Crystal, Space group, Case, Method, Remark, Result
In3GaAl2As6, Cm, "neutral Al vacancy (site 1 of 2), 36-atom cell", HSE06, "doubtful: the moment doesn't fit the electron count, so bands are partly filled on this k-mesh", calculated widest gap near the Fermi level 0.651 eV; calculated gap between filled and empty levels 0.000 eV; net spin moment of the cell 1.5 μB; largest spin moment on one atom 0.321 μB
AlCoPtTi, R3m, "Pt-site Ni, 1 in every 8 substituted", PBEsol, -, lattice constant a 4.237 Å; lattice constant c 10.37 Å; mean distance from the doped site to its 8 nearest neighbours 2.529 Å; change in volume per atom -1.290 %
Sc2Pd3Al, P-3m1, -, PBEsol, -, volume 16.3 Å³ per atom
TaRhCoZn, F-43m, -, PET-OMat-S (machine-learned potential), -, lowest optical phonon at the zone centre (negative if imaginary) 158.0 cm⁻¹
AgAuPdSc, I-4m2, -, HSE06, -, calculated band gap 0.00 eV
Ag3Al, C2/m, "(100) slab, 4.0 Å thick film", r2SCAN+SOC, "doubtful: the cells may differ in a second way, such as a distortion that only some of them made, so their differences needn't come from the stated change", density of states within about 0.2 eV of the Fermi level 0.260 states/eV per atom
CaPb4S5, Immm, -, HSEsol, -, calculated smallest direct gap 1.335 eV
LaPt2SiZn, P4/nmm, "(100) slab, 6.3 Å thick film", rev-vdW-DF2, doubtful: it includes the strain energy of another functional's geometry, surface energy 1.33 J/m²
Co2In4Sc5, Pbam, "(100) slab, 7.5 Å thick film", PBEsol, -, surface energy 1.35 J/m²
Ag5Al4, I4/mmm, -, r2SCAN+rVV10, -, volume 16.2 Å³ per atom
tetragonal CdCu2GeSe4, -, "Cu-site Sn, 1 in every 8 substituted", r2SCAN, -, lattice constant a 5.847 Å; lattice constant c 11.37 Å; mean distance from the doped site to its 4 nearest neighbours 2.837 Å; change in volume per atom 5.175 %
Ba2O18Ru7, P-1, "Ru-site Au (site 4 of 4), 1 in every 7 substituted", r2SCAN, "doubtful: the cells may be in different spin or electronic states, so their differences needn't come from the stated change", spin polarisation near the Fermi level -22.34 %; net spin moment of the cell 5.15 μB
Ta2Mo2S7Te, P3m1, "neutral Mo vacancy (site 1 of 2), 36-atom cell", r2SCAN+D3(BJ), -, density of states within about 0.4 eV of the Fermi level 0.438 states/eV per atom
AgAlTe2, I-42d, "Ta substituting for Al, 1 in 8", N12, doubtful: it includes the strain energy of another functional's geometry, substitution energy 2.80 eV
Sb2S2Te, R3m, "sheet, 1 layer", HSE06+D3(BJ), -, calculated smallest direct gap 1.507 eV; hole mass (harmonic mean over directions) 0.522 m_e
Bi2CdO6Pb, R3, "O-site P (site 1 of 2), 1 in every 24 substituted", HSE06, -, calculated widest gap near the Fermi level 1.222 eV; calculated gap between filled and empty levels 1.222 eV; net spin moment of the cell 1 μB; largest spin moment on one atom 0.408 μB
AuBi2CuTe6, Cm, -, PBE0-1/3, -, calculated band gap 1.53 eV
Mo3ReS4Se4, Pmm2, "neutral Se-on-Mo antisite (site 3 of 3), 24-atom host supercell, chemical potentials taken from the elemental phases", BEEF-vdW, doubtful: it includes the strain energy of another functional's geometry, formation energy 5.76 eV
AlAu5Mn, P4/mmm, "neutral Mn vacancy, 28-atom host supercell, chemical potentials taken from the elemental phases", r2SCAN+rVV10, -, formation energy 1.21 eV
PtSe6SnTi, P312, -, r2SCAN, doubtful: it includes the strain energy of another functional's geometry, formation energy -0.67 eV per atom
InPd2Pt, P4/mmm, "neutral Pd-on-In antisite, 32-atom host supercell, chemical potentials taken from the elemental phases", PET-OMat-S (machine-learned potential), -, formation energy 1.73 eV
CuGe2O7Sr2, P-42_1m, "(100) slab, 12.4 Å thick film", PBEsol, -, largest spin moment on one atom 0.560 μB
Pd8SnSb2, C2/m, "(100) surface, 13.8 Å film", HSE06, -, calculated band gap 0.00 eV
BCuS2, I-42d, "S-site Br, 1 in every 16 substituted", r2SCAN, -, lattice constant a 5.019 Å; lattice constant c 9.161 Å; mean distance from the doped site to its 2 nearest neighbours 2.260 Å; change in volume per atom 2.538 %